DFT results

Y2Ni2Au (Cmmm), (111) surface, slab: large
functional: DFT-r2SCAN
energy of chlorine adsorption with the regularized-restored SCAN (r²SCAN) functional: -2.69 eV
r2SCAN E_ad(OH): -2.27 eV
E_ads(Cl) − E_ads(OH) (r²SCAN): -0.422 eV

Mn1 Ru3 Ti4 (001) surface (P4/mmm), slab: large
functional: DFT-r2SCAN
energy of chlorine adsorption with the regularized-restored SCAN (r²SCAN) functional: -2.83 eV
r2SCAN E_ad(OH): -2.19 eV
E_ads(Cl) − E_ads(OH) (r²SCAN): -0.641 eV

Hf2TiN (Immm), (103) surface
functional: DFT-r2SCAN
energy of chlorine adsorption with the regularized-restored SCAN (r²SCAN) functional: -2.856 eV

Ga4 Lu1 Ti2 (101) surface (I4/mmm)
functional: DFT-r2SCAN
energy of chlorine adsorption with the regularized-restored SCAN (r²SCAN) functional: -1.56 eV

HfTi2N3 (Immm), (103) surface
functional: DFT-r2SCAN
energy of chlorine adsorption with the regularized-restored SCAN (r²SCAN) functional: -2.537 eV

Nb1 Te8 Ti4 (201̄) surface (C2/m), slab: large
functional: DFT-r2SCAN
energy of chlorine adsorption with the regularized-restored SCAN (r²SCAN) functional: -2.15 eV

τ-phase U₂Co₂₁B₆ (111) surface
functional: DFT-r2SCAN
energy of chlorine adsorption with the regularized-restored SCAN (r²SCAN) functional: -1.648 eV